First-principles data

Crystal & Symmetry & Case & Theory & Remark & Change of the net moment by a vacancy [μB] \\
\hline
Li$_4$Mn$_2$Si$_3$O$_{10}$ & C2/c & neutral missing oxygen atom (VO) & r2SCAN+U & - & 0.00 \\
Cs$_2$NpO$_4$ & I4/mmm & neutral missing oxygen atom (VO) & r2SCAN+U & - & 0.00 \\
rock-salt TiC & Fm$\bar{3}$m & neutral missing carbon atom (VC) & r2SCAN meta-GGA & - & 0.00 \\
BaCu$_2$Te$_2$ & Pnma & neutral missing copper atom (VCu) & r2SCAN+rVV10 & - & 0.00 \\
Hg2CdSeS2 & Cmc21 & neutral Se vacancy & r2SCAN+rVV10 & - & 0.00 \\
LiScB2O5 & P-1 & neutral O vacancy & HSE06 hybrid DFT & - & 0.00 \\
Ba$_3$FeNb$_2$O$_9$ & P$\bar{3}$m1 & neutral missing oxygen atom (VO) & r2SCAN meta-GGA & - & -2 \\
ZnIn$_2$GeN$_4$ & I$\bar{4}$2m & neutral missing nitrogen atom (VN) & r2SCAN meta-GGA & - & 0.00 \\
Mn$_3$Co & Cmcm & neutral missing cobalt atom (VCo) & r2SCAN meta-GGA & - & -0.21 \\
Ni$_2$TiO$_4$ & P4$_3$22 & neutral missing oxygen atom (VO) & r2SCAN meta-GGA & - & 0.00 \\
Pr$_7$UN$_8$ & Fm$\bar{3}$m & neutral missing nitrogen atom (VN) & r2SCAN+rVV10 & 4f moments left out & -1.14 \\
Mg$_4$ZnSe$_5$ & P2$_1$ & neutral missing zinc atom (VZn) & r2SCAN meta-GGA & - & 0.00 \\